Simulation summary

1. InKTe2(100) [I4/mcm, tetragonal], film 12.8 angstroms in thickness: MGGAC E_vac − E_CBM 3.76 eV
2. AlInSc2N4(110) [P4mm, tetragonal], film 8.9 angstroms in thickness: r2SCAN E_vac − E_CBM 2.67 eV
3. CsVCl6 [C2/m], (010) surface, 10.3 Å film: WC E_vac − E_CBM 6.10 eV
4. AgYS2(001) [P-42_1m, tetragonal], film 12.2 angstroms in thickness: HSE06 E_vac − E_CBM 3.15 eV